- LiNb$_{2}$Se$_{4}$ (Pnnm): r2SCAN spread of the superconducting gap over the Fermi surface in r2SCAN 75 %, coherence length without defects in r2SCAN 20 nm, London penetration depth without defects in r2SCAN 120 nm, product of λ and the phonons' mean square energy in r2SCAN 256 meV², logarithmic mean energy of the phonons that couple in r2SCAN 11.1 meV
- Zr2TcCd (P4/mmm): r2SCAN spread of the superconducting gap over the Fermi surface in r2SCAN 51 %, coherence length without defects in r2SCAN 56 nm, London penetration depth without defects in r2SCAN 64 nm, product of λ and the phonons' mean square energy 236 meV², logarithmic mean energy of the phonons that couple in r2SCAN 15.2 meV